Calculated properties

- intermetallic Cs<sub>5</sub>K<sub>4</sub>Au in I4/mmm: DFT-r2SCAN formation energy from the elements -0.08 eV atom⁻¹
- intermetallic Zr<sub>2</sub>Co<sub>2</sub>Pb in P4/mbm: DFT-r2SCAN formation energy from the elements -0.26 eV atom⁻¹
- ZnGa<sub>2</sub>GeN<sub>4</sub> in I-42m: DFT-HSE06 formation energy from the elements -0.40 eV atom⁻¹
- thallium hafnium selenide TlHfSe<sub>2</sub> in P-3m1: r2SCAN+rVV10 formation energy from the elements -1.16 eV atom⁻¹
- In<sub>3</sub>SbTe<sub>3</sub> in I4<sub>1</sub>32: r2SCAN+rVV10 formation energy from the elements -0.22 eV atom⁻¹
- Sc3Sb2Se in C2/m: DFT-r2SCAN formation energy from the elements -1.34 eV atom⁻¹
- MgGaAlTe4 in I-4: DFT-HSE06 formation energy from the elements -0.67 eV atom⁻¹
- dysprosium magnesium titanium oxide Dy<sub>2</sub>MgTiO<sub>6</sub> in P2<sub>1</sub>/c: r2SCAN+rVV10 formation energy from the elements -3.69 eV atom⁻¹
- La3ZrO in Pm-3m: r2SCAN+rVV10 formation energy from the elements -1.17 eV atom⁻¹
- AgAsS in Pnma: r2SCAN+rVV10 formation energy from the elements -0.10 eV atom⁻¹
- LiSnAs in P63mc: r2SCAN+rVV10 formation energy from the elements -0.38 eV atom⁻¹
- CrGeO<sub>4</sub> in Cmmm: r2SCAN+U formation energy from the elements -1.96 eV atom⁻¹
- intermetallic Sr<sub>2</sub>PdGa in R3m: r2SCAN+rVV10 formation energy from the elements -0.55 eV atom⁻¹
- HfNi5 in F-43m: DFT-r2SCAN formation energy from the elements -0.32 eV atom⁻¹
- ordered CdTe<sub>0.8</sub>Se<sub>0.2</sub> in I-4: r2SCAN+rVV10 formation energy from the elements -0.55 eV atom⁻¹
- KIn2Se2 in R-3m: r2SCAN+rVV10 formation energy from the elements -0.74 eV atom⁻¹